{"formula": "adsorbate-free Ru(0001) against model SiOCH (methylated a-SiO2, 2.8 Si-bound CH3 and 1.4 OH per square nanometre)", "case": "initial uptake of tricarbonyl(2,3-dimethylbutadiene)ruthenium after the inhibitor butanal (100 Pa; a layer with a one-molecule gap in each cell wherever it stays), at 10 Pa precursor", "xc": "transition-state theory on r2SCAN+rVV10 (no better than guessing on published processes)", "remark": "this method missed its lab check on sticking probabilities; first steps on ideal surfaces, not a film's selectivity; one patch of a glass that a learned potential made; the slab may have a lower form; this approach missed its lab check on selectivity; uptake on Ru(0001) may be too high; uptake on SiOCH may be too low", "log10 of the uptake rate ratio of Ru(0001) to SiOCH at 150 °C": 13.3}